At the r2SCAN + T-matrix and Boltzmann transport level, Fe<sub>C</sub> in zinc blende SiC (neutral, Fe relaxed off the site, like an interstitial beside a vacancy, 1e20 defects/cm³) (remark: this method missed its lab check) shows a mean phonon-defect scattering rate (2 THz) of 0.93 ns⁻¹, a mean phonon-defect scattering rate (3 THz) of 17 ns⁻¹, a mean phonon-defect scattering rate (4 THz) of 190 ns⁻¹, a mean phonon-defect scattering rate (6 THz) of 180 ns⁻¹, a mean phonon-defect scattering rate (8 THz) of 160 ns⁻¹ and a mean phonon-defect scattering rate (12 THz) of 150 ns⁻¹.